Calculated properties

| Compound | Case | Functional | Remark | Result |
|---|---|---|---|---|
| K + Ga system (two neutral atoms in free space) | lowest-energy electronic solution found, vs. two non-interacting atoms | scalar-relativistic LDA | not checked against measurements | two-body interaction energy at 0.2 Å separation 10922.9 eV; two-body interaction energy at 0.25 Å separation 6678.4 eV; two-body interaction energy at 0.3 Å separation 4303.0 eV; two-body interaction energy at 0.35 Å separation 2921.3 eV; two-body interaction energy at 0.4 Å separation 2078.8 eV; two-body interaction energy at 0.45 Å separation 1528.0 eV |
| cleavage of cyclo[CH(SiCl)CHCHCHCH]* to C5H5* and SiCl* over Si-terminated RhSi(011) (MnP-type cell with b < a < c) | - | rev-vdW-DF2 | not checked against measurements | reaction energy with each species adsorbed separately 0.50 eV |